Calculated properties

pristine palladium (111) substrate, surface Pd atom (bonded to 9 Pd, and to Cl of the adsorbate; 0.1 Å above the adsorbate-free surface's top heavy atom; one of 6 alike) beside the adsorbed product of the step WCl5 → WCl4* + Cl*, coverage 0.95 per nm² by PBEsol ΔSCF on r²SCAN+rVV10 geometries (remark: its lab check passed, but had no case like this; the product may have lower forms) → Pd 3d5/2 binding energy (referenced to the Fermi level, calibrated to one measured line) 334.93 eV, E_B(Pd 3d5/2) − E_B(substrate Pd 3d5/2) -0.16 eV